Ag4Cl2IBr in Aem2
functional: GFN1-xTB (tight binding)
arithmetic mean of the Voigt and Reuss shear moduli: 6.21 GPa
Hill-averaged Young's modulus: 17.69 GPa
ω_max(Γ) of the simulation cell: 211.0 cm-1
E − E(I-4 ordering): 3.573 meV per atom
ν (Hill average): 0.424
longitudinal wave velocity of the polycrystalline aggregate: 3.131 km s⁻¹

Ti7C2N5 in C2/m, monoclinic, at 8 GPa
functional: GGA-PBEsol
mean density of states in a window of roughly ±0.4 eV centred on E_F: 0.353 states/eV per atom

Co2Zn2AlSn in Amm2, orthorhombic
functional: r2SCAN-L
mean density of states in a window of roughly ±0.2 eV centred on E_F: 0.512 states/eV per atom

NbPt2 in Immm, orthorhombic
functional: r2SCAN+rVV10
mean density of states in a window of roughly ±0.2 eV centred on E_F: 0.513 states/eV per atom
average Fermi velocity: 6.522 10⁵ m/s